Calculated properties

[scalar-relativistic MP2] single gas-phase pair of neutral Li and Cu atoms, classical trajectories on the repulsive branch of the lowest potential curve found, at the stated c.m. energy (remark: not checked against measurements): momentum transfer cross-section σmt at a collision energy of 100 eV = 1.49 Å², momentum transfer cross-section σmt at a collision energy of 300 eV = 0.759 Å², momentum transfer cross-section σmt at a collision energy of 1000 eV = 0.307 Å², momentum transfer cross-section σmt at a collision energy of 3000 eV = 0.119 Å²
[scalar-relativistic ωB97M-V] single gas-phase pair of neutral Ga and Kr atoms, classical trajectories on the repulsive branch of the lowest potential curve found, at the stated c.m. energy (remark: not checked against measurements): momentum transfer cross-section σmt at a collision energy of 100 eV = 4.18 Å², momentum transfer cross-section σmt at a collision energy of 300 eV = 2.51 Å², momentum transfer cross-section σmt at a collision energy of 1000 eV = 1.39 Å², momentum transfer cross-section σmt at a collision energy of 3000 eV = 0.722 Å²